HSE06 + spin-orbit coupling run on Sn₀.₁₂₅Ge₀.₈₇₅/Si₀.₄₆₈₇₅Ge₀.₄₃₇₅Sn₀.₀₉₃₇₅ heterojunction, strained to Ge₀.₉Sn₀.₁ (001) finished: barrier height for electrons going from the first layer to the second layer = -0.000457 eV, barrier height for holes going from the first layer to the second layer = 0.277 eV, calculated bandgap of the first layer = 0.280 eV, calculated bandgap of the second layer = 0.557 eV
HSE06 + spin-orbit coupling run on In0.1875Al0.75Ga0.0625As/In0.125Ga0.875As0.8125P0.1875 on GaAs(001) finished: barrier height for electrons going from the first layer to the second layer = -0.236 eV, barrier height for holes going from the first layer to the second layer = -0.303 eV, calculated bandgap of the first layer = 1.84 eV, calculated bandgap of the second layer = 1.30 eV
HSE06 + spin-orbit coupling run on AlSb₀.₈₇₅As₀.₁₂₅/GaSb heterojunction, strained to GaAs₀.₀₆₂₅Sb₀.₉₃₇₅ (001) finished: barrier height for electrons going from the first layer to the second layer = -0.350 eV, barrier height for holes going from the first layer to the second layer = -0.527 eV, calculated bandgap of the first layer = 1.49 eV, calculated bandgap of the second layer = 0.610 eV
HSE06 + spin-orbit coupling run on Si0.46875Ge0.53125/Si0.90625Ge0.09375 on Si(001) finished: barrier height for electrons going from the first layer to the second layer = -0.163 eV, barrier height for holes going from the first layer to the second layer = 0.451 eV, calculated bandgap of the first layer = 0.758 eV, calculated bandgap of the second layer = 1.05 eV
HSE06 + spin-orbit coupling run on Ge/Ge₀.₆₅₆₂₅Si₀.₃₄₃₇₅ heterojunction, strained to Si₀.₇₅Ge₀.₂₅ (001) finished: barrier height for electrons going from the first layer to the second layer = -0.155 eV, barrier height for holes going from the first layer to the second layer = 0.361 eV, calculated bandgap of the first layer = 0.583 eV, calculated bandgap of the second layer = 0.789 eV
HSE06 + spin-orbit coupling run on Ga₀.₉₃₇₅Al₀.₀₆₂₅As/Ga₀.₇₅In₀.₂₅As heterojunction, strained to GaAs (001) finished: barrier height for electrons going from the first layer to the second layer = -0.280 eV, barrier height for holes going from the first layer to the second layer = -0.144 eV, calculated bandgap of the first layer = 1.37 eV, calculated bandgap of the second layer = 0.950 eV
HSE06 + spin-orbit coupling run on Ge₀.₁₂₅Si₀.₈₇₅/Sn₀.₀₉₃₇₅Si₀.₉₀₆₂₅ heterojunction, strained to Si₀.₇₅Ge₀.₂₅ (001) finished: barrier height for electrons going from the first layer to the second layer = 0.0296 eV, barrier height for holes going from the first layer to the second layer = -0.209 eV, calculated bandgap of the first layer = 0.997 eV, calculated bandgap of the second layer = 0.818 eV
a dielectric-dependent hybrid + spin-orbit coupling run on BaTiO₃/LaSc₀.₅Al₀.₅O₃ heterojunction, strained to BaTiO₃ (001) (remark: this method failed a lab check: barrier for electrons) finished: barrier height for electrons going from the first layer to the second layer = 2.73 eV
HSE06 + spin-orbit coupling run on Ga₀.₅Al₀.₅N/In₀.₂₅Al₀.₆₂₅Ga₀.₁₂₅N heterojunction, strained to GaN (101̄0) finished: barrier height for electrons going from the first layer to the second layer = -0.529 eV, calculated bandgap of the first layer = 3.98 eV, calculated bandgap of the second layer = 3.35 eV
a dielectric-dependent hybrid + spin-orbit coupling run on β-In0.25Ga1.75O3/β-Al1.25In0.25Ga0.5O3 on β-Ga2O3(010) finished: barrier height for electrons going from the first layer to the second layer = 0.971 eV, calculated bandgap of the first layer = 4.85 eV, calculated bandgap of the second layer = 5.92 eV
HSE06 + spin-orbit coupling run on Al₀.₃₁₂₅Ga₀.₆₈₇₅As₀.₉₃₇₅Sb₀.₀₆₂₅/Ga₀.₃₇₅In₀.₆₂₅As heterojunction, strained to InP (001) finished: barrier height for electrons going from the first layer to the second layer = -0.547 eV, barrier height for holes going from the first layer to the second layer = 0.0400 eV, calculated bandgap of the first layer = 1.04 eV, calculated bandgap of the second layer = 0.536 eV
HSE06 + spin-orbit coupling run on Al₀.₃₇₅In₀.₆₂₅As/In₀.₁₈₇₅Al₀.₁₈₇₅Ga₀.₆₂₅As₀.₈₁₂₅Sb₀.₁₈₇₅ heterojunction, strained to In₀.₃₁₂₅Al₀.₆₈₇₅As (001) finished: barrier height for electrons going from the first layer to the second layer = 0.0706 eV, barrier height for holes going from the first layer to the second layer = -0.248 eV, calculated bandgap of the first layer = 1.17 eV, calculated bandgap of the second layer = 0.997 eV